{"formula": "TaSiC2", "sg": "P3m1", "case": "P3m1 order with 12% unlike pairs", "xc": "LAK", "remark": "doubtful: it includes the strain energy of another functional's geometry", "relative energy vs. the P3m1 ordering with 25% heteroatomic pairs [meV/atom]": -37.45}
{"formula": "ordered ZnS₀.₅Te₀.₅", "sg": "P6₃mc, #186", "case": "P3m1-ordered, unlike-pair fraction 50%", "xc": "PBE", "relative energy vs. the P3m1 ordering with 25% heteroatomic pairs [meV/atom]": 4.116}
{"formula": "HfSiC2", "sg": "P3m1", "case": "P3m1 order with 38% unlike pairs", "xc": "PBEsol", "relative energy vs. the P3m1 ordering with 25% heteroatomic pairs [meV/atom]": 24.90}
{"formula": "ordered Mg₀.₅Zn₀.₅O", "sg": "P3m1, #156", "case": "P3m1-ordered, unlike-pair fraction 12%", "xc": "MACE-MPA-0+D3(BJ) (machine-learned potential)", "relative energy vs. the P3m1 ordering with 25% heteroatomic pairs [meV/atom]": 0.052}
{"formula": "HfSSe", "sg": "P3̄m1, #164", "case": "P3̄m1-ordered, unlike-pair fraction 12%", "xc": "r2SCAN+D3(BJ)", "relative energy vs. the P3m1 ordering with 25% heteroatomic pairs [meV/atom]": -0.111}
{"formula": "ordered Hg₀.₅Zn₀.₅Se", "sg": "P3m1, #156", "case": "P3m1-ordered, unlike-pair fraction 38%", "xc": "PBEsol", "relative energy vs. the P3m1 ordering with 25% heteroatomic pairs [meV/atom]": 0.402}
{"formula": "ordered Sn₀.₅Si₀.₅C", "sg": "P3m1, #156", "case": "P3m1-ordered, unlike-pair fraction 12%", "xc": "WC", "remark": "doubtful: it includes the strain energy of another functional's geometry", "relative energy vs. the P3m1 ordering with 25% heteroatomic pairs [meV/atom]": 6.463}
{"formula": "Zn₂MnMg₃O₆", "sg": "P3m1, #156", "case": "P3m1-ordered, unlike-pair fraction 12%", "xc": "rigid-ion Morse (force field)", "relative energy vs. the P3m1 ordering with 25% heteroatomic pairs [meV/atom]": -0.008}
{"formula": "ordered Mg₀.₃₇₅Zn₀.₆₂₅O", "sg": "P3m1, #156", "case": "P3m1-ordered, unlike-pair fraction 38%", "xc": "PBE", "remark": "doubtful: it includes the strain energy of another functional's geometry", "relative energy vs. the P3m1 ordering with 25% heteroatomic pairs [meV/atom]": -1.036}
{"formula": "HgZnS2", "sg": "P3m1", "case": "P3m1 order with 12% unlike pairs", "xc": "PBEsol", "relative energy vs. the P3m1 ordering with 25% heteroatomic pairs [meV/atom]": -0.869}
{"formula": "ordered Ga₀.₅Al₀.₅N", "sg": "P3m1, #156", "case": "P3m1-ordered, unlike-pair fraction 12%", "xc": "SevenNet-0 (machine-learned potential)", "relative energy vs. the P3m1 ordering with 25% heteroatomic pairs [meV/atom]": 5.701}
{"formula": "Zn2SeS", "sg": "P3m1", "case": "P3m1 order with 12% unlike pairs", "xc": "MACE-MPA-0 (machine-learned potential)", "relative energy vs. the P3m1 ordering with 25% heteroatomic pairs [meV/atom]": -1.233}
{"formula": "ordered Cd₀.₅Zn₀.₅S", "sg": "P3m1, #156", "case": "P3m1-ordered, unlike-pair fraction 38%", "xc": "LDA", "relative energy vs. the P3m1 ordering with 25% heteroatomic pairs [meV/atom]": 0.317}
{"formula": "Ga₄TeSe₂S", "sg": "P3m1, #156", "case": "P3m1-ordered, unlike-pair fraction 12%", "xc": "PBE+D4", "remark": "doubtful: it includes the strain energy of another functional's geometry", "relative energy vs. the P3m1 ordering with 25% heteroatomic pairs [meV/atom]": 0.486}
{"formula": "InGaN2", "sg": "P3m1", "case": "P3m1 order with 38% unlike pairs", "xc": "PBE", "remark": "doubtful: it includes the strain energy of another functional's geometry", "relative energy vs. the P3m1 ordering with 25% heteroatomic pairs [meV/atom]": 0.876}
{"formula": "Cd2STe", "sg": "P63mc", "case": "P3m1 order with 50% unlike pairs", "xc": "Stillinger-Weber (force field)", "relative energy vs. the P3m1 ordering with 25% heteroatomic pairs [meV/atom]": 0.185}
{"formula": "ordered PtS₀.₇₅Se₁.₂₅", "sg": "P3m1, #156", "case": "P3m1-ordered, unlike-pair fraction 12%", "xc": "optB88-vdW", "remark": "doubtful: it includes the strain energy of another functional's geometry", "relative energy vs. the P3m1 ordering with 25% heteroatomic pairs [meV/atom]": 0.926}
{"formula": "Cd2SSe", "sg": "P3m1", "case": "P3m1 order with 50% unlike pairs", "xc": "vdW-DF-C09", "remark": "doubtful: it includes the strain energy of another functional's geometry", "relative energy vs. the P3m1 ordering with 25% heteroatomic pairs [meV/atom]": 0.309}
{"formula": "In₄TeSe₂S", "sg": "P3m1, #156", "case": "P3m1-ordered, unlike-pair fraction 12%", "xc": "r2SCAN+D3(BJ)-ATM", "remark": "doubtful: it includes the strain energy of another functional's geometry", "relative energy vs. the P3m1 ordering with 25% heteroatomic pairs [meV/atom]": 0.290}
{"formula": "GeSiC2", "sg": "P3m1", "case": "P3m1 order with 12% unlike pairs", "xc": "PBEsol", "relative energy vs. the P3m1 ordering with 25% heteroatomic pairs [meV/atom]": 0.732}
{"formula": "PtSSe", "sg": "P3̄m1, #164", "case": "P3̄m1-ordered, unlike-pair fraction 12%", "xc": "LDA", "remark": "doubtful: it includes the strain energy of another functional's geometry", "relative energy vs. the P3m1 ordering with 25% heteroatomic pairs [meV/atom]": -2.532}
{"formula": "ordered In₀.₅Al₀.₅N", "sg": "P3m1, #156", "case": "P3m1-ordered, unlike-pair fraction 38%", "xc": "r2SCAN", "remark": "doubtful: it includes the strain energy of another functional's geometry", "relative energy vs. the P3m1 ordering with 25% heteroatomic pairs [meV/atom]": -0.882}
{"formula": "Al₄TeSeS₂", "sg": "P3m1, #156", "case": "P3m1-ordered, unlike-pair fraction 0%", "xc": "PBEsol+D3(BJ)", "remark": "doubtful: it includes the strain energy of another functional's geometry", "relative energy vs. the P3m1 ordering with 25% heteroatomic pairs [meV/atom]": 0.166}
{"formula": "In₄TeSeS₂", "sg": "P3m1, #156", "case": "P3m1-ordered, unlike-pair fraction 12%", "xc": "PBE+D3(BJ)", "relative energy vs. the P3m1 ordering with 25% heteroatomic pairs [meV/atom]": -0.709}
{"formula": "InGaP2", "sg": "P3m1", "case": "P3m1 order with 50% unlike pairs", "xc": "revPBE+D3(BJ)", "remark": "doubtful: it includes the strain energy of another functional's geometry", "relative energy vs. the P3m1 ordering with 25% heteroatomic pairs [meV/atom]": 0.731}
{"formula": "TiSiC₂", "sg": "P3m1, #156", "case": "P3m1-ordered, unlike-pair fraction 12%", "xc": "SevenNet-l3i5 (machine-learned potential)", "relative energy vs. the P3m1 ordering with 25% heteroatomic pairs [meV/atom]": -11.54}
{"formula": "NbSiC₂", "sg": "P3m1, #156", "case": "P3m1-ordered, unlike-pair fraction 12%", "xc": "PBE", "remark": "doubtful: it includes the strain energy of another functional's geometry", "relative energy vs. the P3m1 ordering with 25% heteroatomic pairs [meV/atom]": -45.31}
{"formula": "MoNbCN", "sg": "P3m1, #156", "case": "P3m1-ordered, unlike-pair fraction 62%", "xc": "r2SCAN", "remark": "doubtful: it includes the strain energy of another functional's geometry", "relative energy vs. the P3m1 ordering with 25% heteroatomic pairs [meV/atom]": 15.23}
{"formula": "MoSiC₂", "sg": "P3m1, #156", "case": "P3m1-ordered, unlike-pair fraction 38%", "xc": "PBEsol", "remark": "doubtful: it includes the strain energy of another functional's geometry", "relative energy vs. the P3m1 ordering with 25% heteroatomic pairs [meV/atom]": 64.60}
{"formula": "ordered Ga₀.₃₇₅Al₀.₆₂₅N", "sg": "P3m1, #156", "case": "P3m1-ordered, unlike-pair fraction 38%", "xc": "r2SCAN", "remark": "doubtful: it includes the strain energy of another functional's geometry", "relative energy vs. the P3m1 ordering with 25% heteroatomic pairs [meV/atom]": 0.463}
{"formula": "Ga4Te2SeS", "sg": "P3m1", "case": "P3m1 order with 12% unlike pairs", "xc": "HSEsol", "remark": "doubtful: it includes the strain energy of another functional's geometry", "relative energy vs. the P3m1 ordering with 25% heteroatomic pairs [meV/atom]": 0.146}
{"formula": "Al₂GaIn₃N₆", "sg": "P3m1, #156", "case": "P3m1-ordered, unlike-pair fraction 12%", "xc": "SCAN", "remark": "doubtful: it includes the strain energy of another functional's geometry", "relative energy vs. the P3m1 ordering with 25% heteroatomic pairs [meV/atom]": -2.346}